{"compound": "AuIn2Te", "space_group": "R-3m, No. 166", "method": "r²SCAN+rVV10", "absorptive part of the interband relative permittivity at 0.5 eV": 59, "absorptive part of the interband relative permittivity at 0.75 eV": 49, "absorptive part of the interband relative permittivity at 1 eV": 48, "absorptive part of the interband relative permittivity at 1.25 eV": 37, "absorptive part of the interband relative permittivity at 1.5 eV": 28, "absorptive part of the interband relative permittivity at 2 eV": 19}